According to DFT (r2SCAN), the (0001) CuZnAs surface (P-3m1, trigonal) (21.6 Å film) has a workfunction of 5.3 eV. At the DFT (PBEsol) level, the (110) Mn5Fe2Ni3 surface (P4/mmm, tetragonal) (6.0 Å film) (remark: doubtful) shows a workfunction of 4.8 eV. At the vdW-DF2 level, the (100) V7Ge surface (I4/mmm, tetragonal) (6.3 Å film) shows a workfunction of 4.8 eV. At the DFT (r2SCAN) level, the (10-10) surface of RuB (P63/mmc) (12.3 Å film) shows a workfunction of 5.1 eV. At the hybrid DFT (HSE06) level, a (11-20)-oriented film of Pt2PdTe6 (about 10 Å thick ({10-10} on the underlying hexagonal axes)) shows a workfunction of 5.0 eV. According to DFT (PBEsol), the (001) Ta3Al2C surface (P4132, cubic) (3.5 Å film) (remark: doubtful) has a workfunction of 4.1 eV. At the DFT (LDA) level, the (010) surface of NiTi (Pnma) (8.1 Å film) shows a workfunction of 4.5 eV. According to DFT (PBEsol), the (001) surface of Cr2Al3 (P4132) (12.9 Å film) (remark: doubtful) has a workfunction of 4.3 eV.